Calculated properties

formula & space group & theory & formation energy [eV atom⁻¹] \\
\hline
intermetallic Tm2RuSn2 & C2/m, #12 & r²SCAN+rVV10 & -0.70 \\
Zr2Se3S3 & Pm, #6 & rev-vdW-DF2 & -1.18 \\
Fe6Ga5 & C2/m & DFT-r2SCAN & -0.11 \\
layered perovskite LiLaTiO4 & - & DFT-HSE06 & -3.18 \\